Within Stillinger-Weber (force field), hexagonal CdSe (-0.5% uniaxial strain parallel to [0001]) is found to have an E_strain of 0.192 meV/atom and a longitudinal stress in uniaxial tension (+) or compression (−) of -0.442 GPa.

A sheet of TiSSe (+2.4% equibiaxial in-plane strain) was studied in GFN1-xTB (tight binding), where its E_strain equals 5.465 meV/atom and its mean in-plane stress (σxx + σyy)/2 (negative in compression) equals 1.091 N/m.

magnesium cadmium zinc oxide (Mg₂CdZnO₄) (space group P3m1, trigonal) (biaxially strained by -1% in the (112̄0) plane) was studied in PBEsol, where its E_strain equals 1.238 meV/atom and its mean biaxial stress (tension positive) equals -1.515 GPa.

2H-GaAs (+3.6% uniaxial strain parallel to [112̄0]) was studied in GFN1-xTB (tight binding), where its E_strain equals 7.140 meV/atom and its longitudinal stress in uniaxial tension (+) or compression (−) equals 2.573 GPa.

Within PBEsol+D3(BJ), MgSeO₄ (space group Cmcm, orthorhombic) (biaxially strained by +3% in the (001) plane, cell otherwise fixed) is found to have an E_strain of 12.41 meV/atom and a mean biaxial stress (tension positive) of 5.291 GPa.

sodium nickel oxide (Na₂NiO₂) (space group Immm, orthorhombic) (+1% uniaxial strain parallel to [100]) was studied in PET-MAD-S 1.6 (machine-learned potential), where its E_strain equals 0.883 meV/atom and its longitudinal stress in uniaxial tension (+) or compression (−) equals 2.343 GPa.

Within r2SCAN+D3(BJ), rock-salt NaBr (space group Fm-3m) (+1.5% biaxial strain in the (111) plane, other dimensions held) is found to have an E_strain of 1.929 meV/atom and a mean biaxial stress (tension positive) of 0.790 GPa.

Within PET-OMat-S (machine-learned potential), V2GeO4F2 (space group Pnma) (-2% biaxial strain in the (100) plane) is found to have an E_strain of 4.562 meV/atom and a mean biaxial stress (tension positive) of -3.157 GPa.

TiSi₂O₆ (space group C2, monoclinic) (biaxially strained by -1% in the (100) plane) was studied in rigid-ion Morse (force field), where its E_strain equals 0.490 meV/atom and its mean biaxial stress (tension positive) equals -0.557 GPa.

Within PET-OMAD-S (machine-learned potential), GeSiN₂O (space group Cc, monoclinic) (biaxially strained by +0.5% in the (100) plane) is found to have an E_strain of 0.582 meV/atom and a mean biaxial stress (tension positive) of 1.395 GPa.

the Ag-Cu-Al compound Ag₂CuAl₂ (space group Immm, orthorhombic) (biaxially strained by +0.5% in the (001) plane) was studied in PET-MAD-S 1.6 (machine-learned potential), where its E_strain equals 0.334 meV/atom and its mean biaxial stress (tension positive) equals 0.706 GPa.

Within r²SCAN, BeGeCTe (space group I212121) (-1.6% uniaxial strain along [100]) is found to have an E_strain of 1.426 meV/atom and a longitudinal stress in uniaxial tension (+) or compression (−) of -1.590 GPa.

tantalum tungsten nitride (Ta₅W₅N₁₂) (space group P321, trigonal) ([112̄0]–[11̄00] shear strain: +3%) was studied in MACE-MPA-0 (machine-learned potential), where its E_strain equals 3.045 meV/atom and its shear stress σs equals 2.979 GPa.

Within PBEsol, Si₂CGe (space group Cm, monoclinic) (biaxially strained by +1% in the (001) plane) is found to have an E_strain of 1.844 meV/atom, a mean biaxial stress (tension positive) of 2.199 GPa and a density of states N(E) averaged over approximately EF ± 0.4 eV of 0.111 states/eV per atom.

the Y-Pd compound Y₃Pd₄ (space group R3̄, rhombohedral) (+3% uniaxial strain parallel to [0001]) was studied in MEAM (force field), where its E_strain equals 8.861 meV/atom and its longitudinal stress in uniaxial tension (+) or compression (−) equals 4.586 GPa.

Al2NP (space group P3m1) (-1% biaxial strain in the (0001) plane) was studied in PET-OMat-S (machine-learned potential), where its E_strain equals 1.839 meV/atom and its mean biaxial stress (tension positive) equals -1.864 GPa.